Crystal & Symmetry & Method & Formation enthalpy [eV/atom] \\
\hline
La3Pt2Ge4 & C2/m & PET-MAD-S 1.6 (machine-learned potential) & -1.11 \\